| crystal | symmetry | method | volume [Å³ per atom] |
|---|---|---|---|
| PbLaBi4OSe8 | Cm, monoclinic | r2SCAN+rVV10 | 27.7 |
| Sc2ZrTi2N5 | R-3m, rhombohedral | DFT (PBEsol) | 10.5 |
| Ca3Ag2Ga9 | Immm, orthorhombic | OFR2 | 18.8 |
| In8Ga6MoSiF32 | C2/m | DFT (r2SCAN) | 16.0 |
| Gd2TiO5 | Pnma | DFT (r2SCAN) | 13.9 |
| Cs2B3C15 | P63/mmc | DFT (r2SCAN) | 15.3 |
| Ta2W5 | C2/m, monoclinic | DFT (r2SCAN) | 16.4 |
| ZnB4N4 | P31m | DFT (r2SCAN) | 12.4 |